DFT results

formula  case  functional  remark  kinetic energy of the departing fragment along the normal (at 391.3 fs) [eV]  kinetic energy of the departing fragment along the normal (at 488.8 fs) [eV]  kinetic energy of the departing fragment along the normal (at 581.8 fs) [eV]
amorphous HfO2 with 6.7 OH per nm², then modified (added HCl: 5.0 per nm²)  recoil ejection of HfCl2 from the surface, HfCl2 launched outward along the surface normal with 7.127 eV, all its atoms at one velocity, 4 Hf-O and 1 Hf-Cl surface bonds, Hf 1.85 Å below the highest atom, 1.19 nm² cell at 0 K, single run, the outgoing fragment being the kicked atoms with any ligands still hanging on, minus any that broke away  r2SCAN molecular dynamics  may be off, as the trajectory didn't conserve energy well; a learned potential made the glass  0.48  0.32  0.55